Calculated properties

CrTiN (P4/nmm) by r2SCAN -> atomic volume 10.7 Å^3/atom
orthorhombic ZnSnSe<sub>2</sub> (Pna2<sub>1</sub>) by r2SCAN+rVV10 -> ρ<sub>calc</sub> 5.51 g cm⁻³, energy relative to competing phases 127 meV/atom, cohesion energy 3.17 eV per atom
orthorhombic HfMnP(101) (Pnma) by r2SCAN -> electron work function 3.75 eV
hexagonal FeRu (P6<sub>3</sub>/mmc) by r2SCAN -> ρ<sub>calc</sub> 10.09 g cm⁻³, energy relative to competing phases 205 meV/atom, cohesion energy 5.28 eV per atom, DOS at E<sub>F</sub> 1.00 per eV per atom
VCr3Si8 (P4/mmm) by r2SCAN -> magnetic moment 0.06 μB per atom
triclinic Bi<sub>2</sub>Fe<sub>2</sub>O<sub>5</sub> (P-1) by r2SCAN+U+rVV10 -> atomic volume 13.6 Å^3/atom
orthorhombic BaBeO<sub>2</sub> (Cmce) by the RPA on formation and cohesion (on r2SCAN's orbitals) -> ΔE<sub>f</sub>^RPA -2.98 eV per atom, RPA cohesive energy 5.45 eV per atom
monoclinic MoGe<sub>3</sub>P<sub>5</sub> (P2<sub>1</sub>/m) by r2SCAN+rVV10 -> magnetic moment 0.00 μB per atom